Calculated properties

| Formula | Space group | Case | Theory | Remark | Formation energy [eV/atom] |
|---|---|---|---|---|---|
| Pd3Cd7 | Im-3m, no. 229 | - | SevenNet-l3i5 (machine-learned potential) | - | -0.23 |
| Cu5AgSe | P4/mmm | - | DFT (r2SCAN) | - | 0.08 |
| TiNb2Si3Ge3 | C2, no. 5 | - | SevenNet-l3i5 (machine-learned potential) | - | -0.46 |
| ZrCrAs | Pnma | - | DFT-LDA | doubtful: it includes the strain energy of another functional's geometry | -0.63 |
| TaNb2W4Cu | R-3m | - | DFT (r2SCAN) | - | 0.12 |
| AgCoS2 | P6_3/mmc, no. 194 | - | WC | doubtful: it includes the strain energy of another functional's geometry | -0.38 |
| Mg4IrCu3 | P4/mmm, no. 123 | - | DFT (PBEsol) | - | -0.12 |
| Pb3S2Te | C2/m, no. 12 | C2/m-ordered | PET-OMat-S (machine-learned potential) | - | -0.48 |
| ordered Mg2Sn0.25Si0.75O4 | Pm, no. 6 | - | DFT (r2SCAN) | - | -2.92 |
| CaPdSb | P6_3/mmc, no. 194 | - | hybrid DFT (HSE06) | - | -0.99 |
| W2Ru5Cu | Amm2 | - | hybrid DFT (HSE06) | - | 0.00 |
| Ta3Ru3Cu4 | P3m1, no. 156 | - | DFT (r2SCAN) | - | 0.27 |